DFT results

## H_i in the interfacial region of SiO<sub>2</sub> on Si(110), 7.7 Å deep in the Si from interface 1, bonds to 2 Si at charge +1 vs. 1 Si at charge -1
HISS results
remark: one site in one model; the same calculation in HSE06 missed its lab check
effective correlation energy U (charge 0): -0.33 eV

## wurtzite gallium mononitride (P6<sub>3</sub>mc), nitrogen interstitial, total magnetic moment 1 μB for q = 0 and 0 μB for q = -1
DD-r2SCAN results
remark: such values missed their lab check
emission width at 0 K (hole capture at charge -1): 0.48 eV